GGA-PBE run on VSn2PtS8, sheet, +1.6% biaxial strain in its plane finished: theoretical E_g = 0.0 eV
SCAN run on CdHgPCl (P3m1) finished: theoretical E_g = 0.0 eV
GGA-PBE run on HfTi3N4 (C2/m) finished: theoretical E_g = 0.0 eV
GGA-PBE run on Ag6InSn (Pmm2), +1% biaxial strain in the (100) plane finished: theoretical E_g = 0.0 eV